Computed values

interstitial hydrogen in amorphous indium gallium zinc oxide (In:Ga:Zn = 1:4:1), 174-atom model no. 3 by r2SCAN (remark: a learned potential made the glass; not checked against measurements) → mean energy over all O sites relative to the most stable form found, charge +1 0.77 eV, site-to-site energy standard deviation over all O sites, charge +1 0.31 eV
oxygen vacancy (V_O) in amorphous indium gallium zinc oxide with In:Ga:Zn = 1:2:1, 171-atom model no. 4 by r2SCAN (remark: a learned potential made the glass; not checked against measurements) → ⟨E⟩ over all locally relaxed O sites minus E of the most stable configuration found, charge state +2 2.25 eV, standard deviation of the energy over all O sites at charge +2, each only locally relaxed 0.93 eV
hydrogen interstitial defect in a-In-Ga-O, In/Ga = 1/1, 180-atom model no. 6 by r2SCAN (remark: a learned potential made the glass; not checked against measurements) → mean energy over all O sites relative to the most stable form found, charge +1 0.85 eV, site-to-site energy standard deviation over all O sites, charge +1 0.36 eV
interstitial hydrogen in amorphous indium gallium zinc oxide (In:Ga:Zn = 1:3:2), 168-atom model no. 3 by r2SCAN (remark: a learned potential made the glass; not checked against measurements) → mean energy over all O sites relative to the most stable form found, charge +1 1.17 eV, site-to-site energy standard deviation over all O sites, charge +1 0.34 eV
hydrogen interstitial defect in a-Ga-Zn-O, Ga/Zn = 1/1, 162-atom model no. 7 by r2SCAN (remark: a learned potential made the glass; not checked against measurements) → mean energy over all O sites relative to the most stable form found, charge +1 0.84 eV, site-to-site energy standard deviation over all O sites, charge +1 0.35 eV
oxygen vacancy in amorphous indium–gallium oxide (In:Ga atomic ratio 2:1), 180-atom model no. 5 by r2SCAN (remark: a learned potential made the glass; not checked against measurements) → ⟨E⟩ over all locally relaxed O sites minus E of the most stable configuration found, charge state +2 1.66 eV, standard deviation of the energy over all O sites at charge +2, each only locally relaxed 0.80 eV
interstitial H in amorphous InGaZnO4 (cooling rate of 3 × 10¹² K/s), 168-atom model no. 2 by r2SCAN (remark: a learned potential made the glass; not checked against measurements) → mean energy over all O sites relative to the most stable form found, charge +1 0.80 eV, site-to-site energy standard deviation over all O sites, charge +1 0.35 eV
oxygen vacancy (V_O) in amorphous indium gallium zinc oxide with In:Ga:Zn = 1:1:2, 162-atom model no. 7 by r2SCAN (remark: a learned potential made the glass; not checked against measurements) → ⟨E⟩ over all locally relaxed O sites minus E of the most stable configuration found, charge state +2 1.84 eV, standard deviation of the energy over all O sites at charge +2, each only locally relaxed 0.72 eV
interstitial H in amorphous In-Ga-Zn oxide (In:Ga:Zn = 2:1:2), 161-atom sample no. 4 by r2SCAN (remark: a learned potential made the glass; not checked against measurements) → mean energy over all O sites relative to the most stable form found, charge +1 1.04 eV, site-to-site energy standard deviation over all O sites, charge +1 0.42 eV
oxygen vacancy (V_O) in amorphous indium gallium zinc oxide with In:Ga:Zn = 4:1:1, 174-atom model no. 2 by r2SCAN (remark: a learned potential made the glass; not checked against measurements) → ⟨E⟩ over all locally relaxed O sites minus E of the most stable configuration found, charge state +2 1.47 eV, standard deviation of the energy over all O sites at charge +2, each only locally relaxed 0.56 eV
oxygen vacancy in amorphous indium–zinc oxide (In:Zn atomic ratio 1:3), 153-atom model no. 2 by r2SCAN (remark: a learned potential made the glass; not checked against measurements) → ⟨E⟩ over all locally relaxed O sites minus E of the most stable configuration found, charge state +2 1.55 eV, standard deviation of the energy over all O sites at charge +2, each only locally relaxed 0.59 eV
oxygen vacancy in amorphous indium–gallium oxide (In:Ga atomic ratio 3:1), 180-atom model no. 3 by r2SCAN (remark: a learned potential made the glass; not checked against measurements) → ⟨E⟩ over all locally relaxed O sites minus E of the most stable configuration found, charge state +2 1.39 eV, standard deviation of the energy over all O sites at charge +2, each only locally relaxed 0.71 eV
interstitial hydrogen in amorphous indium gallium zinc oxide (In:Ga:Zn = 1:3:6), 154-atom model no. 5 by r2SCAN (remark: a learned potential made the glass; not checked against measurements) → mean energy over all O sites relative to the most stable form found, charge +1 0.78 eV, site-to-site energy standard deviation over all O sites, charge +1 0.36 eV
oxygen vacancy (V_O) in amorphous indium gallium zinc oxide with In:Ga:Zn = 3:1:2, 168-atom model no. 2 by r2SCAN (remark: a learned potential made the glass; not checked against measurements) → ⟨E⟩ over all locally relaxed O sites minus E of the most stable configuration found, charge state +2 1.48 eV, standard deviation of the energy over all O sites at charge +2, each only locally relaxed 0.64 eV
oxygen vacancy (V_O) in a-Ga2O3, 180-atom model no. 4 by r2SCAN (remark: a learned potential made the glass; not checked against measurements) → ⟨E⟩ over all locally relaxed O sites minus E of the most stable configuration found, charge state +2 1.69 eV, standard deviation of the energy over all O sites at charge +2, each only locally relaxed 0.91 eV
oxygen vacancy (V_O) in amorphous indium gallium zinc oxide with In:Ga:Zn = 1:1:4, 156-atom model no. 4 by r2SCAN (remark: a learned potential made the glass; not checked against measurements) → ⟨E⟩ over all locally relaxed O sites minus E of the most stable configuration found, charge state +2 1.63 eV, standard deviation of the energy over all O sites at charge +2, each only locally relaxed 0.58 eV
oxygen vacancy in amorphous gallium–zinc oxide (Ga:Zn atomic ratio 2:1), 168-atom model no. 4 by r2SCAN (remark: a learned potential made the glass; not checked against measurements) → ⟨E⟩ over all locally relaxed O sites minus E of the most stable configuration found, charge state +2 1.86 eV, standard deviation of the energy over all O sites at charge +2, each only locally relaxed 0.83 eV
interstitial H in amorphous In-Zn oxide (In:Zn = 5:1), 174-atom sample no. 5 by r2SCAN (remark: a learned potential made the glass; not checked against measurements) → mean energy over all O sites relative to the most stable form found, charge +1 0.85 eV, site-to-site energy standard deviation over all O sites, charge +1 0.34 eV
oxygen vacancy (V_O) in amorphous indium gallium zinc oxide with In:Ga:Zn = 4:2:3, 168-atom model no. 1 by r2SCAN (remark: a learned potential made the glass; not checked against measurements) → ⟨E⟩ over all locally relaxed O sites minus E of the most stable configuration found, charge state +2 1.34 eV, standard deviation of the energy over all O sites at charge +2, each only locally relaxed 0.58 eV
interstitial H in amorphous In-Ga-Zn oxide (In:Ga:Zn = 2:3:1), 174-atom sample no. 5 by r2SCAN (remark: a learned potential made the glass; not checked against measurements) → mean energy over all O sites relative to the most stable form found, charge +1 1.07 eV, site-to-site energy standard deviation over all O sites, charge +1 0.41 eV
hydrogen interstitial defect in a-In-Zn-O, In/Zn = 2/1, 168-atom model no. 5 by r2SCAN (remark: a learned potential made the glass; not checked against measurements) → mean energy over all O sites relative to the most stable form found, charge +1 0.86 eV, site-to-site energy standard deviation over all O sites, charge +1 0.36 eV
interstitial hydrogen in amorphous indium gallium zinc oxide (In:Ga:Zn = 2:1:1), 171-atom model no. 7 by r2SCAN (remark: a learned potential made the glass; not checked against measurements) → mean energy over all O sites relative to the most stable form found, charge +1 0.78 eV, site-to-site energy standard deviation over all O sites, charge +1 0.35 eV
interstitial H in amorphous Ga-Zn oxide (Ga:Zn = 1:2), 156-atom sample no. 3 by r2SCAN (remark: a learned potential made the glass; not checked against measurements) → mean energy over all O sites relative to the most stable form found, charge +1 0.99 eV, site-to-site energy standard deviation over all O sites, charge +1 0.41 eV
interstitial hydrogen in amorphous indium gallium zinc oxide (In:Ga:Zn = 2:1:3), 162-atom model no. 1 by r2SCAN (remark: a learned potential made the glass; not checked against measurements) → mean energy over all O sites relative to the most stable form found, charge +1 1.03 eV, site-to-site energy standard deviation over all O sites, charge +1 0.41 eV
oxygen vacancy (V_O) in amorphous indium gallium zinc oxide with In:Ga:Zn = 5:1:3, 168-atom model no. 2 by r2SCAN (remark: a learned potential made the glass; not checked against measurements) → ⟨E⟩ over all locally relaxed O sites minus E of the most stable configuration found, charge state +2 1.50 eV, standard deviation of the energy over all O sites at charge +2, each only locally relaxed 0.66 eV
an O vacancy in amorphous Ga-Zn oxide (Ga:Zn = 5:1), 174-atom sample no. 1 by r2SCAN (remark: a learned potential made the glass; not checked against measurements) → ⟨E⟩ over all locally relaxed O sites minus E of the most stable configuration found, charge state +2 2.10 eV, standard deviation of the energy over all O sites at charge +2, each only locally relaxed 0.80 eV
oxygen vacancy (V_O) in amorphous indium gallium zinc oxide with In:Ga:Zn = 3:2:1, 174-atom model no. 4 by r2SCAN (remark: a learned potential made the glass; not checked against measurements) → ⟨E⟩ over all locally relaxed O sites minus E of the most stable configuration found, charge state +2 1.53 eV, standard deviation of the energy over all O sites at charge +2, each only locally relaxed 0.70 eV
oxygen vacancy in amorphous indium–zinc oxide (In:Zn atomic ratio 1:1), 162-atom model no. 1 by r2SCAN (remark: a learned potential made the glass; not checked against measurements) → ⟨E⟩ over all locally relaxed O sites minus E of the most stable configuration found, charge state +2 1.30 eV, standard deviation of the energy over all O sites at charge +2, each only locally relaxed 0.53 eV
hydrogen interstitial defect in a-In-Zn-O, In/Zn = 1/2, 156-atom model no. 1 by r2SCAN (remark: a learned potential made the glass; not checked against measurements) → mean energy over all O sites relative to the most stable form found, charge +1 0.75 eV, site-to-site energy standard deviation over all O sites, charge +1 0.31 eV
interstitial H in amorphous In-Ga-Zn oxide (In:Ga:Zn = 5:1:6), 162-atom sample no. 5 by r2SCAN (remark: a learned potential made the glass; not checked against measurements) → mean energy over all O sites relative to the most stable form found, charge +1 0.66 eV, site-to-site energy standard deviation over all O sites, charge +1 0.37 eV
interstitial H in amorphous In-Ga oxide (In:Ga = 1:5), 180-atom sample no. 8 by r2SCAN (remark: a learned potential made the glass; not checked against measurements) → mean energy over all O sites relative to the most stable form found, charge +1 0.89 eV, site-to-site energy standard deviation over all O sites, charge +1 0.33 eV
hydrogen interstitial defect in a-Ga-Zn-O, Ga/Zn = 1/5, 150-atom model no. 3 by r2SCAN (remark: a learned potential made the glass; not checked against measurements) → mean energy over all O sites relative to the most stable form found, charge +1 0.73 eV, site-to-site energy standard deviation over all O sites, charge +1 0.38 eV